Calculated properties

r2SCAN run on Cs2AlH5 in P4/mmm finished: direction-averaged hole mass mh (harmonic mean) = 1.048 m_e
PBEsol run on AsBGa3P3 in Amm2, #38 finished: direction-averaged hole mass mh (harmonic mean) = 0.202 m_e, shear modulus (VRH average) = 60.82 GPa, E_Hill = 149.7 GPa, νH = 0.231, HV (empirical estimate) = 9.184 GPa
WC run on Lu2Se7Si2 in C2/m, #12 finished: direction-averaged hole mass mh (harmonic mean) = 0.377 m_e
LDA run on ordered Cd0.2Zn0.8S in R3m, #160 finished: direction-averaged hole mass mh (harmonic mean) = 0.487 m_e
PBEsol run on ordered Mg0.4Cd0.6S0.4Se0.6 in R3m, #160 finished: direction-averaged hole mass mh (harmonic mean) = 0.315 m_e
r2SCAN run on YSc2InN4 in P-42m finished: direction-averaged hole mass mh (harmonic mean) = 2.779 m_e, highest zone-center phonon frequency of the computed cell = 608.2 1/cm, YSc3N4–YIn3N4 mixing energy (P-43m endmembers as reference) = -2.374 meV/atom
LDA run on Br2CdCl2K2 in C2/m, #12 finished: direction-averaged hole mass mh (harmonic mean) = 0.996 m_e, shear modulus (VRH average) = 10.62 GPa, E_Hill = 27.51 GPa, highest zone-center phonon frequency of the computed cell = 244.2 1/cm, νH = 0.296, polycrystalline longitudinal sound velocity = 3.206 km/s
GAM run on ordered In0.5Al0.5P0.5Sb0.5 in P2221, #17 finished: direction-averaged hole mass mh (harmonic mean) = 0.123 m_e, shear modulus (VRH average) = 31.52 GPa, E_Hill = 78.04 GPa, νH = 0.238, HV (empirical estimate) = 4.760 GPa
LDA run on ordered Cs0.5Rb0.5H2P in Pm, #6 (remark: doubtful) finished: direction-averaged hole mass mh (harmonic mean) = 0.863 m_e
N12 run on MgTe6Zn5 in Pmm2, #25 finished: direction-averaged hole mass mh (harmonic mean) = 0.227 m_e
vdW-DF-cx run on O6Pd2Ti in P-31m, #162 (remark: doubtful) finished: direction-averaged hole mass mh (harmonic mean) = 1.047 m_e
LDA run on CaCdBr2 in R-3m finished: direction-averaged hole mass mh (harmonic mean) = 0.886 m_e, shear modulus (VRH average) = 6.72 GPa, E_Hill = 17.34 GPa, elastic constant C11 = 29.64 GPa, elastic constant C12 = 7.26 GPa
PBEsol run on CaGa2Se4 in I422 finished: direction-averaged hole mass mh (harmonic mean) = 0.582 m_e, shear modulus (VRH average) = 21.46 GPa, E_Hill = 54.06 GPa, elastic constant C11 = 50.82 GPa, elastic constant C12 = 30.42 GPa
r2SCAN+SOC run on CaMgSrTe3 in C2/c, #15 finished: direction-averaged hole mass mh (harmonic mean) = 0.348 m_e
PBEsol run on ordered Sn0.25Ge0.75S2 in P-4, #81 finished: direction-averaged hole mass mh (harmonic mean) = 0.587 m_e, shear modulus (VRH average) = 11.97 GPa, E_Hill = 29.63 GPa, elastic constant C11 = 35.46 GPa, elastic constant C12 = -0.56 GPa
LDA run on BiCoTi in F-43m, #216 finished: direction-averaged hole mass mh (harmonic mean) = 0.668 m_e, shear modulus (VRH average) = 61.48 GPa, E_Hill = 162.1 GPa, elastic constant C11 = 263.4 GPa, elastic constant C12 = 91.00 GPa
PBEsol run on Al4As4CdSe in R3m, #160 finished: direction-averaged hole mass mh (harmonic mean) = 0.255 m_e
PBEsol run on SrCaGe2TeS3 in Pm (remark: doubtful) finished: direction-averaged hole mass mh (harmonic mean) = 1.273 m_e
LDA run on ordered Sn0.25Ge0.5Si0.25O2 in C2/m, #12 finished: direction-averaged hole mass mh (harmonic mean) = 1.339 m_e
MS2 run on Al2As3Ga in C222, #21 finished: direction-averaged hole mass mh (harmonic mean) = 0.232 m_e
mTASK run on FO4Sc2Tl in C2/m, #12 (remark: doubtful) finished: direction-averaged hole mass mh (harmonic mean) = 1.263 m_e
r2SCAN+rVV10 run on Pb3Zn3Te5Se in Cm finished: direction-averaged hole mass mh (harmonic mean) = 0.334 m_e, shear modulus (VRH average) = 12.47 GPa, E_Hill = 31.84 GPa, highest zone-center phonon frequency of the computed cell = 243.6 1/cm, PbZnSe2–PbZnTe2 mixing energy (R3m endmembers as reference) = -4.239 meV/atom, νH = 0.277
GLLB-SC run on B3NP2 in Imm2 finished: direction-averaged hole mass mh (harmonic mean) = 0.302 m_e
r2SCAN+D3(BJ) run on Zr3Sn2S5Se5 in P3m1 finished: direction-averaged hole mass mh (harmonic mean) = 0.295 m_e